Formula & Symmetry & Functional & Orbital moments (spins along c, Fe) [μB] & Orbital moments (spins along a, Fe) [μB] \\
\hline
Rh$_2$FeSc & P4/mmm & r2SCAN+SOC & 0.049 & 0.060 \\